DFT results

Compound; Symmetry; System; Method; Remark; Result
Sr3Tl; P4/mmm; -; vdW-DF3-opt2; doubtful; DOS within ~0.2 eV of EF 1.033 states/eV per atom
LiNi4Sb2; R-3m; -; HSE06 hybrid DFT; -; formation energy per atom -0.21 eV atom⁻¹
Zr2MnIr2CuAl2; Fmm2; +2.25% biaxial strain in the (100) plane, other dimensions held; r2SCAN meta-GGA; -; "DOS within ~0.4 eV of EF 0.405 states/eV per atom; total energy per atom referenced to zero strain 19.32 meV/atom; average of the two in-plane principal stresses (tension taken as positive) 8.669 GPa"
Pb4SSeTe2; I4/mmm; -; GFN1-xTB (tight binding); -; total-energy difference E − E(ordered P4/mmm) -26.04 meV/atom